First-principles data

Q: What does r2SCAN+U give for tetragonal MnHfTaO₆ (#102)?
A: The effective mass of electrons is 32.00 m_0.

Task: estimate the r2SCAN+rVV10 result for monoclinic NH₄V₃O₈ (#11).
Answer: effective mass of electrons 3.10 m_0

Task: estimate the DFT-r2SCAN result for monoclinic Ba₃SiO₃(PO₄)(OH) (#5).
Answer: effective mass of electrons 0.79 m_0

Task: estimate the r2SCAN+rVV10 result for cubic Fr₂NaTbBr₆ (#225).
Answer: effective mass of electrons 1.60 m_0

Q: What does DFT-r2SCAN give for YZr4O9 (P1)?
A: The effective mass of electrons is 3.00 m_0.

Q: What does DFT-r2SCAN give for triclinic La₆CrSn₂S₁₄ (#1)?
A: The effective mass of electrons is 6.20 m_0.

Task: estimate the DFT-r2SCAN result for tetragonal gamma-lithium aluminum oxide.
Answer: effective mass of electrons 0.50 m_0

Task: estimate the r2SCAN+rVV10 result for C6H14N8O4S2 (C2/c).
Answer: effective mass of electrons 6.10 m_0